Simulation summary

## Ti4In3(0001) slab in #176, film 11.8 angstroms in thickness
HSE06 results
remark: doubtful: it includes the strain energy of another functional's geometry
surface energy: 1.34 J/m²

## RaTe in Fm-3m, (110) surface, 12.6 Å film
LAK results
electron affinity: 2.33 eV

## Ga2AlSb3(100) slab in #36, film 13.0 angstroms in thickness
TASK results
electron affinity: 3.28 eV

## C40 TiSi2(0001) slab, film 4.4 angstroms in thickness
PBEsol results
surface energy: 2.06 J/m²

## IrRh3 in Pm-3m, (111) surface, 10.9 Å film
HSE06 results
remark: doubtful: it includes the strain energy of another functional's geometry
surface energy: 2.39 J/m²

## RuRhTe4 in #14, neutral ruthenium vacancy, 24-atom host supercell, chemical potentials taken from the elemental phases
PBEsol results
formation energy: 0.93 eV

## AgGaTe2 in #14
HSE06 results
lattice constant a: 8.393 Å
lattice constant b: 8.424 Å
lattice constant c: 7.569 Å
density: 5.896 g/cm³
mean distance to the nearest neighbour: 2.677 Å
β of the conventional cell: 114.3 °
lab value: AgGaTe2 (chalcopyrite, I-42d): density 6.05 g/cm³ (X-ray)

## Ba4Zn2In in #166
PET-OMAD-S (machine-learned potential) results
shear modulus (Hill average): 9.17 GPa
Young's modulus (Hill average): 23.08 GPa
elastic constant C11: 29.09 GPa
elastic constant C12: 14.51 GPa
elastic constant C13: 6.86 GPa
elastic constant C33: 29.58 GPa